Calculated properties

* NaF2 in C2/m: r2SCAN-L computed smallest direct gap 1.223 eV
* V₄Si₃GeS₄ in I4̄2m: r2SCAN+rVV10 E_f -0.6 eV atom⁻¹